DFT results

With ωB97M-V/C-PCM//B3LYP-D4, we obtain for the aqueous cleavage of the Si-N bond of Si(OH)3-NH2 (a cluster model of silicon nitride) by F⁻ (1 further explicit water, etchant at 1 mol/L, associative path) (remark: this method missed its lab check; the change with temperature is unreliable; with so few waters the separated reactants lie too high, so the etchant seems too reactive; ωB97M-V's Si-N barriers are far below those from measured etch rates) a log10 of the Eyring rate per bond in s⁻¹ (80 °C, 1 mol/L of etchant) of 8.0.

With r2SCAN+rVV10, we obtain for the reaction O-H* + Ru(tmm)(CO)3 → O-Ru(CO)3(tmm·H)* (Ru(tmm)(CO)3 = tricarbonyl(trimethylenemethane)ruthenium) at a full inhibitor layer of (dimethylamino)trimethylsilane (bound by SiMe3(NMe2) + H* → SiC3H9* + C2H7N; 2.7 per nm²) on a-WO3 surface (4.1 OH nm⁻²) representing the native oxide of tungsten (surface cell area 1.46 nm²) (remark: one patch of a glass that a learned potential made) a reacting H-C distance at the transition state of 1.09 Å, a reacting Ru-O distance at the transition state of 2.62 Å, a reacting O-H distance at the transition state of 2.49 Å and a reacting Ru-C distance at the transition state of 3.04 Å.

Calculations on the reaction Ru(EtCp)(dmpd) → C14H19Ru* + H* (by C-H scission; Ru(EtCp)(dmpd) = (2,4-dimethylpentadienyl)(ethylcyclopentadienyl)ruthenium) on bare Cu(111) slab (surface cell area 0.88 nm²) with r2SCAN+rVV10 (remark: crowded by its periodic images) yield a C-H distance at the transition state (a bond that the reaction breaks) of 1.62 Å, a lower bound on the transition state's imaginary frequency of 891 cm-1 and a zero-point correction to the transition-state energy (relative to the separated reactants) of -0.25 eV.

With LAK on r2SCAN geometries, we obtain for an O atom (bonded to 2 In and 1 Zn; 3.73 Å from the defect) at interstitial H (charge -1; as a hydroxyl; nearest metals Ga at 2.3 Å, Ga at 2.8 Å, In at 2.9 Å, Zn at 2.9 Å and In at 3.3 Å) in amorphous In-Ga-Zn-O (In:Ga:Zn = 2:2:1) (remark: such values missed their lab check; a learned potential made the glass; metals trap two of the electrons, and in HSE06 such forms are almost never as stable as charge +1; includes a lasting rearrangement of the glass) a quadrupole coupling C_Q of ¹⁷O of 4.78 MHz.

Calculations on a surface Si atom (bonded to 3 Co and Si, and to C of the adsorbate; level with the adsorbate-free surface's top heavy atom) beside intact adsorbed MgCp2 on bare CoSi2(111), ending in a Si-Co-Si trilayer (coverage 0.91 per nm²) with RPBE ΔSCF on r2SCAN+rVV10 geometries (remark: its lab check passed, but had no case like this; partly dissociated, with a bond stretched by over 18%) yield a core-level Si 2p3/2 binding energy (from the Fermi level, calibrated to one measured line) of 99.38 eV and a core-level Si 2p3/2 binding-energy shift (relative to the substrate's own line) of -0.11 eV.

With HSE06 on r2SCAN+rVV10 geometries, we obtain for a slab model of the monoclinic Hf0.5Zr0.5O2 (100) surface (P21/c, free-standing, 6 cation layers) (hafnium and zirconium occupying alternate planes, 2 HF added to each face of the 27 Å² cell) (remark: not checked against measurements; sensitive to the arrangement of H; the k-mesh can miss a band edge) an electron affinity (from the bulk band edge, mean of both faces) of 3.41 eV.

With ωB97M-V/C-PCM//B3LYP-D4, we obtain for Si-N bond scission by aqueous H3PO4 in Si(NHSiH3)2F-NHSiH3 (a model cluster for Si3N4) (with 3 extra explicit water molecules and 1 M etchant, via an associative route) (remark: this method missed its lab check; ωB97M-V's Si-N barriers are far below those from measured etch rates) a Gibbs energy barrier at 25 °C (largest rise from the reactants or any minimum reached first) of 47.1 kJ/mol and a log10 of the Eyring rate per bond in s⁻¹ (25 °C, 1 mol/L of etchant) of 4.5.

Calculations on an O atom (in C6H15O3Si; bonded to C and Si; accepting an H bond from O; one of 3 alike) of the adsorbed product of the step O-H* + Si(OEt)4 → O-Si(OEt)3* + EtOH on hydroxyl-covered (0001) face of alpha-Al2O3 bearing 15.3 bridged OH groups per square nanometre (at a coverage of 0.73/nm²) with r2SCAN ΔSCF on r2SCAN+rVV10 geometries (remark: its lab check passed, but had no case like this; the product may have lower forms) yield a core-level O 1s binding energy (from the vacuum level of the adsorbate-free surface, calibrated to one measured line) of 536.85 eV, a core-level O 1s binding-energy shift (relative to the substrate's own line) of 2.61 eV, an initial-state part of the O 1s shift (relative to the substrate's own line) of 2.04 eV and a final-state (screening) part of the O 1s shift (relative to the substrate's own line) of 0.57 eV.

With HSE06 ΔSCF, we obtain for a Si atom (bonded to 3 Si at 2.35 to 2.42 Å; 2.0 Å from the defect's centre; 3.9 Å into the Si from the interface) at a Si vacancy (charge 0; 4.8 Å into the Si from the interface) in a stack of (001)Si/SiO2 structure (model no. 3) (remark: atoms' shifts narrowly missed their lab check; one small model of the interface; the frozen core made Si's shifts 12% too large in test molecules) a core-level Si 2p binding-energy shift (relative to the same atom without the defect) of 0.42 eV.

Calculations on an O atom (bonded to 3 In and 1 Zn; 2.86 Å from the defect) at an O vacancy holding one H (charge -1; as H on metal; the missing O was bonded to 2 In and 2 Zn; nearest metals Zn at 1.8 Å, In at 2.1 Å, Zn at 2.1 Å, In at 2.4 Å and Ga at 3.3 Å) in a-InGaZnO4 (cooling rate 270 K/ps) with r2SCAN (remark: not checked against measurements; a learned potential made the glass; it may ionize in a larger cell; metals trap two of the electrons, and in HSE06 such forms are almost never as stable as charge +1; without the cell's charged background, about 0.2 eV higher per unit of positive charge; with the core hole its sign may differ) yield an initial-state O 1s binding-energy shift (relative to its element's mean in the defect-free film) of -0.13 eV and an initial-state O 1s binding-energy shift (relative to the same atom without the defect) of -0.30 eV.

Calculations on an N atom (bonded to 2 H and C, and to Si of the surface) of intact adsorbed aniline on pristine p(2×2)-reconstructed Si(100) with buckled dimers (at a coverage of 0.85/nm²) with r2SCAN+rVV10 yield a bond length N-H of 1.02 Å, a bond length N-C of 1.47 Å, a bond length N-Si (to the surface) of 2.08 Å and a height above the adsorbate-free surface's top heavy atom of 1.5 Å.

With r2SCAN with HSE06 band edges, we obtain for a substitutional barium impurity at the zirconium site (BaZr) in baddeleyite (ZrO2) (remark: a charge may not be stable; the carriers may be the host's own; the host's gap may be too narrow; the carriers probably lie mostly on the host's atoms) a transition level above valence band (+2/+1) of 0.16 eV and a transition level below conduction band (+2/+1) of 5.04 eV.

With r2SCAN+rVV10 with HSE06 band edges, we obtain for B on Se's site in gamma-InSe (R3m) (on the 3a site with 3 In neighbours at a mean 2.65 Å) (remark: such peaks were too low in GaN) an emission peak if radiative (electron capture at charge 0) of 0.50 eV.

With PBEsol, we obtain for Cu3/W(110) (putative global minimum, unreacted with the surface) (remark: the same calculation in r2SCAN+rVV10 missed its lab check) a binding energy per atom against isolated adatoms (positive if bound) of 0.16 eV, an energy to detach one atom as an isolated adatom of 0.26 eV, an energy per atom relative to the bulk metal of 0.04 eV and a binding energy per atom against free atoms (positive if bound) of 4.04 eV.

With r2SCAN+rVV10//rev-vdW-DF2, we obtain for the reaction Ti(CH3)Cl3* + AlH2* → Ti(CH3)Cl2* + AlH2Cl* on Al-terminated γ-TiAl(110) (remark: the same calculation in rev-vdW-DF2 missed its lab check; the slab's lower magnetic state isn't used) an activation barrier from the separately adsorbed reactants of 0.40 eV.

With transition-state theory on rev-vdW-DF2//r2SCAN+rVV10, we obtain for the reaction O-[C3H9Si]* + MoF6 → O-MoF5* + [C3H9Si]F at a full inhibitor layer of (dimethylamino)trimethylsilane (bound by SiMe3(NMe2) + H* → SiC3H9* + C2H7N; 2.8 per nm²) on amorphous SiO2 with 4.1 OH/nm² (at a gas pressure of 10 Pa, in a 1.45 nm² simulation cell) (remark: not checked against measurements; one patch of a glass that a learned potential made; the slab has a lower form; with estimated vibrations) a Arrhenius activation energy of the reaction from the adsorbed state (400 °C) of 1.94 eV, a log10 of the rate constant of the reaction from the adsorbed state in s⁻¹ (400 °C) of -2.2, a log10 of the reverse rate constant in s⁻¹ (400 °C) of -1.1 and a log10 of the reaction probability per collision (400 °C) of -16.5.

Calculations on atomic O adsorbed on Ru(0001) precovered with 5.0 O per nm² (1.59 nm² cell) with r2SCAN+rVV10//rev-vdW-DF2 (remark: the same calculation in rev-vdW-DF2 missed its lab check on clean surfaces; the clean surface's cell may differ in width) yield a change in adsorption energy from the clean surface (positive if weaker) of 0.58 eV.

Calculations on gaseous TeO2Br2⁺ (doublet, cation of: dibromodioxotellurium) with ωB97X-D3(BJ) yield a lowest Hirshfeld spin population on one O atom of 0.01, a highest Hirshfeld spin population on one O atom of 0.93, a lowest Hirshfeld spin population on one Br atom of -0.01 and a highest Hirshfeld spin population on one Br atom of 0.04.

Calculations on an isolated 0.48 nm thick (111) slab of cubic Nb (#229) (5 ML, T = 300 K, I ∥ [1-21]) with RPBE on rescaled r2SCAN geometries (remark: not checked against measurements) yield a ballistic conductance per width (Fermi level shifted by -0.2 eV) of 3.97 G₀/nm, a ballistic conductance per width (Fermi level shifted by -0.1 eV) of 3.66 G₀/nm, a ballistic conductance per width (Fermi level shifted by +0.1 eV) of 4.11 G₀/nm and a ballistic conductance per width (Fermi level shifted by +0.2 eV) of 4.74 G₀/nm.

With r2SCAN+rVV10, we obtain for O3 adsorbed on Ir(111), with a quarter layer of O in fcc hollows (2×2) (coverage 0.98 per nm², intact) (remark: not checked against measurements; at best metastable, as a reacted form is lower in r2SCAN+rVV10) an adsorption energy (negative if bound) of -2.77 eV.

Calculations on the gas-phase dissociation Si(OH)2(OEt)2 → Si(OH)2(OEt) + OEt with B2GP-PLYP-D3(BJ)//ωB97X-D3(BJ) (remark: not checked against measurements; a structure keeps a stray imaginary mode) yield a bond dissociation energy at 0 K of 5.28 eV.

With r2SCAN, we obtain for an O atom (bonded to 2 Ga and 1 Zn; 3.50 Å from the defect) at an O vacancy holding two H (charge +2; as one H on metal and a hydroxyl; the missing O was bonded to 1 In and 3 Zn; nearest metals Zn at 2.0 Å, Zn at 2.0 Å, In at 2.1 Å, Zn at 2.4 Å and Zn at 3.6 Å) in amorphous In-Ga-Zn-O (In:Ga:Zn = 1:1:2) (remark: such values missed their lab check; a learned potential made the glass) a quadrupole coupling C_Q of ¹⁷O of -3.88 MHz and a field-gradient asymmetry η of 0.36.

Calculations on Si substituting for Ti at the asymmetric 82° grain boundary (-1 3 -2)/(-1 0 1) in C54 TiSi2 (lowest arrangement found, 4.97 antisite atoms per nm², with a the shortest axis and c the longest) with PBEsol (remark: not checked against measurements) yield a segregation energy from a substitutional site in bulk TiSi2 (negative if bound) (mean per antisite atom) of -1.55 eV.

With ωB97M(2)//PBE0-D3(BJ), we obtain for the gas-phase reaction Al(CH3)ClF → AlClF + CH3 (remark: not checked against measurements) a reaction enthalpy at 298 K of 354.8 kJ/mol.